{"formula": "m-HfO₂", "case": "(Sr_Hf + W_Hf) complex, charge -2, spin 1, about C1 symmetry, nucleus: Hf with 7 O at 2.04 to 2.24 Å, 3.53 Å from the atom with the most spin", "xc": "HSE06", "net unpaired spin inside the atomic Voronoi polyhedron [electrons]": 0.003, "integrated d spin density inside the atomic PAW sphere [electrons]": 0.003}
{"formula": "4H-SiC", "case": "vanadium replacing silicon complexed with a carbon vacancy, 4H polytype, charge 0, spin 1/2, on the hexagonal site of C and the hexagonal site of Si, about Cs symmetry, nucleus: Si with 3 C at 1.86 to 1.90 Å, 2.79 Å from the atom with the most spin, mean of 2 alike", "xc": "DD-PBE0 on HSE06 geometries", "net unpaired spin inside the atomic Voronoi polyhedron [electrons]": 0.013}
{"formula": "diamond cubic Si", "case": "(Sn_Si + Niᵢ) complex, charge +1, spin 1/2, about Cs symmetry, nucleus: Si with 4 Si at 2.34 to 2.37 Å, 4.46 Å from the atom with the most spin, mean of 2 alike", "xc": "r2SCAN on HSE06 geometries", "remark": "sensitive to the k-mesh", "net unpaired spin inside the atomic Voronoi polyhedron [electrons]": 0.015}
{"formula": "HfZrO4", "sg": "Pc", "case": "F on O's site next to Sc on Hf's site, polar orthorhombic phase, Hf and Zr in alternate (001) planes, charge -1, spin 1/2, on the O site with 2 Hf and 1 Zr at a mean 2.11 Å, about C1 symmetry, nucleus: Hf with 7 O at 2.06 to 2.32 Å, 3.26 Å from the atom with the most spin", "xc": "r2SCAN on HSE06 geometries", "net unpaired spin inside the atomic Voronoi polyhedron [electrons]": 0.083}
{"formula": "A-type La₂O₃", "case": "(Y_La + Oᵢ) complex, charge -1, spin 1/2, about Cs symmetry, nucleus: Y with 7 O at 2.17 to 3.03 Å, part of the defect, 2.17 Å from the atom with the most spin", "xc": "HSE06", "remark": "this charge is never the stable one", "net unpaired spin inside the atomic Voronoi polyhedron [electrons]": 0.000, "Ns↑ − Ns↓ in the atom's PAW sphere [electrons]": -0.001, "PAW-sphere p spin population of the atom [electrons]": 0.001, "integrated d spin density inside the atomic PAW sphere [electrons]": -0.002, "f-projected spin magnetization within the atom's PAW sphere [electrons]": 0.002}
{"formula": "zinc blende GaAs", "case": "(O_As + Se_As) complex, charge +1, spin 1/2, about Cs symmetry, nucleus: Se with 4 Ga at 2.54 to 2.58 Å, part of the defect, 2.58 Å from the atom with the most spin", "xc": "PBEsol on HSE06 geometries", "remark": "this charge is never the stable one", "net unpaired spin inside the atomic Voronoi polyhedron [electrons]": 0.049}
{"formula": "zinc blende GaP", "sg": "F4̄3m", "case": "(Te_P + V_Ga) complex, charge -1, spin 1/2, about Cs symmetry, nucleus: P with 4 Ga at 2.36 to 2.38 Å, 3.79 Å from the atom with the most spin, mean of 2 alike", "xc": "DD-PBE0 on HSE06 geometries", "net unpaired spin inside the atomic Voronoi polyhedron [electrons]": 0.046}